Calculated properties

formula	space group	functional	result
Na2Sr6Rh intermetallic	No. 225	r²SCAN	unscreened plasma energy of free electrons 2.62 eV; lowest plasmon 4.94 eV; width of clear window above plasmon 0.00 eV; plasmonic quality −ε1/ε2 at 633 nm 1.4; sunlight absorbed by an opaque piece 34 %; daylight through a 10 nm film 64 %
K2AgRuBr6 (potassium silver ruthenium bromide)	No. 166	r2SCAN+rVV10	electrons per atom (filled shells, K 3p) 6.0; band centre from the valence band top (filled shells, K 3p) -13.62 eV; electrons per atom (filled shells, Ag 4d) 9.9; band centre from the valence band top (filled shells, Ag 4d) -3.07 eV; electrons per atom (filled shells, Ru 4d) 6.8; band centre from the valence band top (filled shells, Ru 4d) -2.12 eV
SrRhIrSn2 intermetallic	No. 129	r²SCAN	colour CIELAB (L*) 78; colour CIELAB (a*) 1; colour CIELAB (b*) 8; colour CIELAB (C*) 8
VCoNi6 intermetallic	No. 38	r²SCAN	mean Bader basin volume (V) 9.0 Å³; mean Bader basin volume (Co) 10.9 Å³; mean Bader basin volume (Ni) 11.0 Å³
KPb2IrO6 (potassium lead iridium oxide)	No. 58	r²SCAN	mean Bader charge (K) 0.85 e; mean Bader charge (Pb) 1.62 e; mean Bader charge (Ir) 2.17 e; mean Bader charge (O) -1.04 e
SrZn2Si2	P4/nmm	r²SCAN	volume 19.0 Å³ per atom
ZnGeO3	No. 38	r²SCAN	hole mass (along a) 0.77 m_e; hole mass (along b) 2.6 m_e
Ga3BN4	No. 8	r²SCAN	hole mass (along b) 0.35 m_e; hole mass (at 27° from the normal to the bc plane) 2.0 m_e; hole mass (at 27° from c) 2.3 m_e
Na3GdI6	C2	r2SCAN+rVV10	magnetisation 0.22 T
YCu3As2 (yttrium copper arsenide)	No. 164	r²SCAN	density 7.33 g/cm³
Hf6MnZn5 intermetallic	No. 71	r²SCAN	mean Bader basin volume (Hf) 16.0 Å³; mean Bader basin volume (Mn) 19.3 Å³; mean Bader basin volume (Zn) 18.5 Å³
MgMnSe2 (magnesium manganese selenide)	No. 160	HSE	computed band gap 3.19 eV